Simulation summary

Crystal	Symmetry	Functional	Result
La2Rh5B4 (lanthanum rhodium boride)	Fmmm	DFT (r2SCAN)	theoretical density 8.85 g/cm^3; cohesion energy 6.20 eV/atom; N(EF) 0.34 per eV per atom
K2NaCrF6	P4/mmm	r2SCAN+U	E_f -3.07 eV/atom
Li2MnOTe	P4/mmm	DFT (PBE)	maximum local magnetic moment 3.60 Bohr magnetons; volume magnetization μ0M 0.00 T; E(lowest non-FM order) − E(FM) -176 meV per magnetic atom
Cs2RbCeI6 (cesium rubidium cerium iodide)	I4/m	r2SCAN+U	volume per atom 54.3 A^3/atom
Au-Zn compound Au3Zn	Pmmn	DFT (r2SCAN)	net magnetic moment μ 0.00 μB per atom
BaMn2S3 (barium manganese sulfide)	Cmcm	hybrid DFT (HSE06)	calculated direct band gap 2.77 eV
Na3La2(BO3)3	Amm2	DFT (PBE)	net magnetic moment μ 0.00 μB per atom
LiAuS (lithium gold sulfide)	Fddd	TASK	calculated Eg^dir − Eg (TASK) 0.02 eV
NaEuBO3	P63/m	r2SCAN+U, with Eu²⁺ and U = 5 eV	position of the lowest unoccupied 4f level (r2SCAN+U) 11.9 eV; r2SCAN+U energy of the highest occupied 4f state 1.4 eV
YZrAsSe	R3m	DFT (r2SCAN)	net magnetic moment μ 0.00 μB per atom
La2Zn6Ge3	P-62m	DFT (PBE)	net magnetic moment μ 0.00 μB per atom
BaPbV2O6 (barium lead vanadium oxide)	I4mm	DFT (r2SCAN)	E_f -2.52 eV/atom